ScHf₅Co₆ (space group Immm) by r2SCAN meta-GGA -> computed band gap 0.0 eV